ordered InP0.75As0.25 (No. 38) by r2SCAN -> lowest zone-center optical phonon frequency (negative if imaginary) 48.68 cm^-1, directionally averaged lattice thermal conductivity κ_L at 300 K 39.30 W m⁻¹ K⁻¹, direction-averaged lattice contribution to the thermal conductivity at 300 K with every element isotopically pure 39.47 W m⁻¹ K⁻¹